First-principles data

At the DFT-HSE06 level, Ni_Zr in monoclinic zirconium dioxide (charge -2, spin 1, about C1 symmetry, nucleus: O with 2 Zr at 2.00 to 2.03 Å and 1 Ni at 2.04 Å, 2.04 Å from the atom with the most spin) shows a p-projected spin magnetization within the atom's PAW sphere of 0.044 electrons.
According to DFT-HSE06, Pb on Hf's site in monoclinic HfO2 (space group P21/c) (charge -1, spin 1/2, about C1 symmetry, nucleus: O with 3 Hf at 2.08 to 2.21 Å and 1 Pb at 2.40 Å, 2.4 Å from the atom with the most spin) (remark: this charge is never the stable one) has a p-projected spin magnetization within the atom's PAW sphere of 0.042 electrons.
According to DFT-HSE06, the (F_O–N_O) defect complex in θ-aluminum oxide (space group #12) (charge +1, spin 1/2, on the O site with 3 Al at a mean 1.83 Å and the O site with 3 Al at a mean 1.79 Å, about C1 symmetry, nucleus: O with 3 Al at 1.76 to 1.90 Å, 2.62 Å from the atom with the most spin) has a p-projected spin magnetization within the atom's PAW sphere of 0.047 electrons.